Q: What does HSEsol give for ZnMnIn2F6 (Fm-3m, cubic) (-3% strain applied along the [110] axis)?
A: The theoretical band gap is 3.5 eV.